First-principles data

[rev-vdW-DF2//r2SCAN+rVV10] amorphous SiO₂ with an areal fluorine density of 4.1 atoms/nm², etch step (*O)SiF3 + CF4(g) → *OCF3 + SiF4(g) (CF4 breaking the last Si-O back bond; once the site has reacted with 1 HF), initial d(Si-F) = 1.56, 1.57, 1.57 Å and d(Si-O) = 1.61 Å at the reacting Si, 1.61 Å bond broken, cell area 1.45 nm² (remark: not checked against measurements; one patch of a glass that a learned potential made; one site of one small amorphous model; the surface is metastable, as it has a lower form): pre-reaction adsorption energy (negative = favorable) = -0.13 eV, energy of reaction for infinitely separated reactants and products = -0.02 eV, relative energy of the adsorbed product state (separated reactants = 0) = -0.25 eV, desorption energy E_des of the volatile product = 0.23 eV
[r2SCAN with semicore states] amorphous InGaZnO₄ with a low mass density of 5.53 g cm⁻³, 24 Ga atoms, quenched structure 3, no defects (remark: such values missed their lab check; a learned potential made the glass): mean absolute C_Q(⁷¹Ga) (all sites) = 17.5 MHz, mean absolute ⁷¹Ga quadrupolar coupling constant C_Q over the 19 sites coordinated by 4 O atoms = 17.9 MHz, mean absolute ⁷¹Ga quadrupolar coupling constant C_Q over the 5 sites coordinated by 5 O atoms = 15.7 MHz
[optB88-vdW//r2SCAN+rVV10] SiC (4H polytype, (0001) surface, one H bound to each top Si), reaction Si-H* + RuO4 → Si-(RuO4·H)*, 0.98 nm² periodic slab model (remark: r2SCAN+rVV10 missed its lab check on barriers; on the hexagonally stacked one of this polytype's two terraces): activation energy from the adsorbed state = 0.49 eV, transition-state energy relative to the separated reactants = 0.16 eV
[r2SCAN meta-GGA] asymmetric grain boundary in FeB-type TiSi with boundary planes (7 1̄ 2) and (5 3̄ 2̄) and a misorientation angle of 51° (remark: a lower structure may exist): distance from the center of the largest interstitial hole to the nearest nucleus = 2.24 Å
[r2SCAN + Kubo-Greenwood on PBEsol geometries] CoAl in Pm-3m, randomly placed Co vacancies, 6.1 per 100 lattice sites, or 12% of the Co sites, atoms at rest, averaged over directions (remark: not checked against measurements): residual resistivity ρ_0 = 77.1 μΩ·cm, specific residual resistivity of the defects ρ_0/c = 13 μΩ cm per % of sites
[HSE06 hybrid DFT] an O vacancy near the interface of nitrided SiO2 on the polar faces of 4H-SiC, 4.6 Å into the amorphous SiO2 from interface 1, the Si face, (0001), of 4H-SiC against nitrided SiO2, at a site bonded to 2 Si (remark: one site in one model): net magnetic moment (spin only) in charge state 0 = 0.00 μB, shortest Si–Si internuclear distance across the vacancy with defect charge q = 0 = 2.57 Å
[optB88-vdW//rev-vdW-DF2] reaction AlH(acac)* → Al(acac)* + H* on Rh(111), acac: acetylacetonate (remark: this method puts whole depositions too far uphill): ΔE_r (each adsorbed species calculated separately) = 0.05 eV
[r2SCAN+rVV10//rev-vdW-DF2] the reaction Co(iPr-amd)2* → Co(iPr-amd)* + iPr-amd* on Co/Si-terminated CoSi(100), iPr-amd: N,N'-diisopropylacetamidinate (remark: this method puts whole depositions too far uphill; the energy of spin polarization is rev-vdW-DF2's; close to its periodic image, so may depend on the cell's size; may be off by tenths of an eV, from the treatment of spin; may be bound too weakly, as this method favours another spin; the slab's lower magnetic state isn't used): ΔE_r (each adsorbed species calculated separately) = -0.86 eV
[r2SCAN+rVV10] rutile TiO2, (100) film clamped to the lattice of MoO2, space group C2 (remark: not checked against measurements): strain energy with respect to the stress-free structure = 168.2 meV per formula unit, mean biaxial stress (negative if compressive) = -9.9 GPa, in-plane strain ε_a imposed through the basal lattice constant (tensile > 0) = 5.76 %, in-plane strain ε_∥ applied via c (> 0 for tension) = -5.76 %
[r2SCAN + SOC] SnCa₂Ge₂ in P4/mbm, r²SCAN geometry: (ρ₀λ)_a, constant mean free path = 17.9 ×10⁻¹⁶ Ω m², resistivity–mean free path product for transport along c, constant-λ approximation = 26.2 ×10⁻¹⁶ Ω m², ρ·λ (constant-MFP model, with ρ taken as 3/Tr σ) = 20.0 ×10⁻¹⁶ Ω m²
[r2SCAN+rVV10] W(110) with 0.9 Cl per nm² on its terrace, etch step *WCl4 + *Cl → WCl5(g) (the W is an adatom, and takes Cl from the terrace), 1.13 nm² cell (remark: not checked against measurements; the open-shell product is less sure): overall reaction energy to the desorbed products = 7.01 eV
[ωB97M-V//ωB97X-D3(BJ)] gas-phase reaction e + CFBr₂I → CBr₂I + F⁺ + 2e: thermochemical threshold E_th(0 K) = 21.85 eV
[r2SCAN+rVV10] a shorted capacitor of polar (Pca21) Hf0.5Zr0.5O2 (001) between IrAl(110) electrodes, 8 cation planes thick, ordered alloy, CsCl-type IrAl strained to fit the film, abrupt single-domain model, polarization counted from cubic fluorite, polarized from bottom to top, with one O moved from the film's outermost layer into the electrode at the bottom interface, one per 79 Å², neutral cell, planes counted from the interface that the polarization points away from (remark: not checked against measurements): mean Bader charge per cation in cation plane 7 = 2.67 e, mean Bader charge per cation in cation plane 8 = 2.43 e
[ωB97M-V//ωB97X-D3(BJ)] the gas-phase dissociation AlMe(SH)⁻ → AlMe + SH⁻ (remark: not checked against measurements): D(0 K) = 1.66 eV
[rev-vdW-DF2] BHCl₂(ads) → BCl₂(ads) + H(ads) on the Mo(111) surface (remark: this method missed its lab check; further bonds break past the saddle): E_TS − E_IS, with the adsorbed reactant as initial state = 0.68 eV, transition-state energy relative to the gas-phase reactant = -1.82 eV
[r2SCAN ΔSCF on r2SCAN+rVV10 geometries] β-Si₃N₄(0001) slab terminated by 6.0 NH₂ and 6.0 NH per square nanometer of surface, C atom (in C2H10HfN3; bonded to 3 H and N; one of 2 alike) of the adsorbed product of the step N-Hf(NH2)(NMe2)2* + NH3 → N-Hf(NH2)2(NMe2)* + HNMe2 (earlier: Hf(NMe2)4 binds at N-H and loses NMe2 as HNMe2, then NH3 replaces the grafted group's NMe2 with NH2, releasing HNMe2), surface coverage 0.67 nm⁻² (remark: its lab check passed, but had no case like this; the product may have lower forms): C 1s binding energy (referenced to the vacuum level of the adsorbate-free surface, calibrated to one measured line) = 289.14 eV
[DD-RSH-CAM] sapphire (aluminum oxide), substitutional hafnium impurity at the aluminum site (HfAl) (remark: this method missed its lab check on levels): no-phonon line energy for hole trapping by the defect in charge state 0 = 8.05 eV, relaxation energy for hole capture in charge state 0 = 1.15 eV, mean phonon energy of the q → q + 1 hole-capture transition with q = 0 = 94 meV, lower bound on the Huang–Rhys factor S for hole capture in charge state 0 = 12.2, classical hole capture barrier (q = 0) = 10.31 eV, photoluminescence peak energy for radiative recombination of a valence-band hole with the defect in charge state 0 = 6.90 eV
[RPBE//rev-vdW-DF2] CH₃NH adsorbed on CoSi₂(110) exposing both Co and Si atoms (remark: the same calculation in rev-vdW-DF2 missed its lab check): formation energy relative to CH₄(g), NH₃(g) and H₂(g) = 0.53 eV
[r2SCAN-D4//ωB97X-D3(BJ)] Zn(CH₃)₂ + HCl → Zn(CH₃)Cl + CH₄ (gas-phase protonolysis) (remark: the same calculation in ωB97M-V missed its lab check on activation energies): activation enthalpy ΔH‡ at 298 K for the singlet pathway from isolated reactants = 10.1 kJ/mol
[RPBE//rev-vdW-DF2] the reaction AlH2F* → AlH2* + F* on Ru(0001) (remark: this method puts whole depositions too far uphill): ΔE_r (each adsorbed species calculated separately) = 1.97 eV
[r2SCAN meta-GGA] InAu₃ in Pmmn, a < b setting (remark: not checked against measurements): (ρ₀λ)_a, constant mean free path = 8.38 ×10⁻¹⁶ Ω m², b-axis ρ₀λ figure of merit in the constant-mean-free-path approximation = 9.36 ×10⁻¹⁶ Ω m², resistivity–mean free path product for transport along c, constant-λ approximation = 10.8 ×10⁻¹⁶ Ω m², direction-averaged ρ₀λ product (constant mean free path approximation) = 9.40 ×10⁻¹⁶ Ω m²
[LAK + Landauer transport] Si substituting for Al at the Σ5 (310)[001] symmetric tilt grain boundary in CsCl-type NiAl, 3.86 solute atoms per nm² (remark: the same calculation in r2SCAN missed its lab check on pure metals' clean boundaries; may not be converged): segregation-induced change in GB specific resistance = 0.229 fΩ m², resistance-area product = 0.824 fΩ m², mean electron reflectivity = 45.1 %, Landauer conductance divided by cross-sectional area = 0.5477 ×10¹⁵ S/m²
[optB88-vdW//rev-vdW-DF2] Langmuir–Hinshelwood step SiI* + H* → HI* + Si* on Si-terminated tetragonal WSi₂(112) (remark: the same calculation in rev-vdW-DF2 missed its lab check; only an estimate, as no saddle converged): energy barrier measured from the isolated adsorbed reactants = 1.45 eV
[rev-vdW-DF2] Pt in place of one Ru atom 4.2 Å below the Al/Ru-terminated RuAl(110) surface (remark: this method missed its lab check on pure metals): formation energy of substitutional Pt on the Ru site (referenced to the elemental solids) = -1.33 eV
[harmonic transition-state theory on rev-vdW-DF2] elementary step N(CH₃)₃* → CH₃N(CH₂)CH₃* + H* at the Al/Rh-terminated (110) surface of RhAl (remark: this method missed its lab check on barriers): log₁₀ of the forward rate constant k_f (s⁻¹) at 200 °C = 5.5, log₁₀ of the forward rate constant k_f (s⁻¹) at 300 °C = 6.7, log₁₀ of the forward rate constant k_f (s⁻¹) at 400 °C = 7.6, log10 k_b (s⁻¹ per site, unit coverages) at 300 °C = 5.8, log10 of the reactive sticking coefficient at 300 °C = -1.7
[r2SCAN meta-GGA] ordered Hf₀.₅Zr₀.₅O₂ in Pc, interstitial palladium (Pdᵢ), atomically ordered alloy, minimum-energy site along the migration pathway (remark: a rival form or path lies close; not checked against measurements): lowest principal elastic dipole moment at charge 0 (positive sign: defect expands the lattice) = 11.1 eV, intermediate eigenvalue of the elastic dipole tensor in charge state 0 (positive for lattice expansion) = 20.1 eV, largest principal value of the elastic dipole tensor in charge state 0 (positive for lattice expansion) = 29.3 eV
[scalar-relativistic r2SCAN] Sr–Sn pair (neutral atoms, isolated), positive sign corresponds to δ+ on Sn, lowest electronic state obtained: net electric dipole at a pair distance of 0.7 Å = -3.58 D, net electric dipole at a pair distance of 0.8 Å = -5.64 D, net electric dipole at a pair distance of 0.9 Å = -6.12 D, net electric dipole at a pair distance of 1 Å = -6.74 D, net electric dipole at a pair distance of 1.1 Å = -7.27 D, net electric dipole at a pair distance of 1.2 Å = -7.59 D
[r2SCAN-D4//PBE0-D3(BJ)] gas-phase reaction AlEtCl2 → AlEtCl + Cl (remark: not checked against measurements): bond dissociation enthalpy at 298 K = 488.0 kJ/mol
[r2SCAN+rVV10] freestanding HfO₂ membrane with (111) faces and 5 cation layers, derived from the monoclinic P21/c polymorph, 3 NH₃ adsorbed on each surface per 49 Å² cell (remark: not checked against measurements): cation layer 1 effective coordination number (layers numbered from the surface, mean of top and bottom) = 6.3, cation layer 2 effective coordination number (layers numbered from the surface, mean of top and bottom) = 6.7, cation layer 3 effective coordination number (layers numbered from the surface, mean of top and bottom) = 6.8
[harmonic transition-state theory on rev-vdW-DF2] the reaction Al(C2H5)Cl2* → AlCl2* + C2H5* on Al-terminated Al3Ti(110) (remark: this method missed its lab check on barriers): log₁₀ of the forward rate constant k_f (s⁻¹) at 200 °C = 8.4, log₁₀ of the forward rate constant k_f (s⁻¹) at 300 °C = 9.1, log₁₀ of the forward rate constant k_f (s⁻¹) at 400 °C = 9.6, log10 k_b (s⁻¹ per site, unit coverages) at 300 °C = 11.2, log10 of the reactive sticking coefficient at 300 °C = 0.0
[rev-vdW-DF2] free-standing ML MoSi₂N₄ with Si incorporated on an interior N lattice site (remark: the same atoms are lower as another defect; not checked against measurements): formation energy when neutral (from diamond-structure Si and N2 gas) = 6.49 eV
[rev-vdW-DF2//r2SCAN+rVV10] bare Co(0001), etch step Cl2(g) → 2 Cl (each on 3 Co) (Cl2 breaking its Cl-Cl bond), 0.84 nm² cell (remark: not checked against measurements): ΔE_rxn (separated reactants → product) = -4.66 eV